Simulation summary

PET-OMAD-S (machine-learned potential) predicts that Na5Mg (P-62m) has a V/N of 33.0 Å^3/atom.
r2SCAN meta-GGA gives LaIr3B2 (P6/mmm) an electronic DOS in a window of about ±0.2 eV centered on the Fermi energy of 0.334 states/eV per atom.